Computed values

r2SCAN run on monoclinic hafnium(IV) oxide (P2_1/c, no. 14), Lu(Hf)-C(O) complex, charge 0, at a 3-fold site of O, C1 symmetry finished: bond length r(C–O) in the defect centre = 1.481 Å, total spin moment m_spin = 1 μB
r2SCAN+rVV10 run on bare W(110), C atom (bonded to O and Mo, and to 3 W of the surface; one of 3 alike) of intact adsorbed Mo(CO)6, coverage 0.88 per nm² (remark: at best metastable, as a reacted form is lower) finished: C–O bond length = 1.37 Å, C–Mo bond length = 2.14 Å, d_min(C_ads–W_surf) = 2.14 Å, C-W bond length to surface (max) = 2.35 Å, height z (z = 0 at the top heavy atom of the adsorbate-free surface) = 1.4 Å
r2SCAN+rVV10 run on adsorbate-free Rh (111) facet, C atom (bonded to O and Co; one of 2 alike) of intact adsorbed dicobalt hexacarbonyl tert-butylacetylene, coverage 1.01 per nm² (remark: at best metastable, as a reacted form is lower) finished: C–O bond length = 1.14 Å, C–Co bond length = 1.74 Å, height z (z = 0 at the top heavy atom of the adsorbate-free surface) = 3.3 Å
r2SCAN+rVV10 run on amorphous SiO2 surface at a coverage of 4.1 OH per nm², C atom (in a molecule with no bond to the surface; bonded to O and 2 C; one of 2 alike) of intact adsorbed hexafluoroacetylacetone (enol), coverage 0.69 per nm² (remark: one small patch, and a learned potential made the glass; the surface is metastable, as it has a lower form) finished: C–O bond length = 1.30 Å, minimum C–C bond length = 1.37 Å, longest C-C bond distance = 1.52 Å, height z (z = 0 at the top heavy atom of the adsorbate-free surface) = 1.4 Å